| compound | symmetry | case | method | theoretical minimum direct band gap [eV] |
|---|---|---|---|---|
| aluminum tantalum oxide (AlTaO4) | C2/m | (100) face, 11.6 Å thin film | HSE06@PBE | 5.914 |